| compound | symmetry | expt. | theory | density ρ [g/cm³] | E_compound − E_competing phases [meV per atom] | Fermi-level density of states [per eV per atom] |
|---|---|---|---|---|---|---|
| Hf2Si | I4/mcm | density = 11.7 g/cm³ (C16, X-ray density) | r2SCAN meta-GGA | 11.50 | -90 | 0.38 |